r2SCAN gives MgCu₂GeTe₄ [I4̄2m] (external pressure of 4 GPa) (remark: without LO-TO splitting) a highest zone-center phonon frequency of 290 cm⁻¹.

r2SCAN predicts that Na₂In₃Br₅ [C2/m] (remark: without LO-TO splitting) has a highest zone-center phonon frequency of 168 cm⁻¹.

PET-OMat-S (machine-learned potential) predicts that LaCu₄In [F4̄3m] (ε_biax = +2% in the (001) plane, all other strains zero) (remark: without LO-TO splitting) has a highest zone-center phonon frequency of 192 cm⁻¹.

EAM (force field) gives PdAl₂ [Fm3̄m] ([110], [001] shear strain component = +2.25%) (remark: without LO-TO splitting) a highest zone-center phonon frequency of 216 cm⁻¹.

r2SCAN gives LuNbO₄ [C2/m] (remark: without LO-TO splitting) a highest zone-center phonon frequency of 859 cm⁻¹.

r2SCAN predicts that HgZn₃STe₃ [R3m] (remark: without LO-TO splitting) has a highest zone-center phonon frequency of 303 cm⁻¹.

HSE06 predicts that Hg₂Be₄S₃Se₃ [P3m1] (remark: without LO-TO splitting) has a highest zone-center phonon frequency of 651 cm⁻¹.

r2SCAN gives HfTeH₂ [R3m] (remark: without LO-TO splitting) a highest zone-center phonon frequency of 1269 cm⁻¹.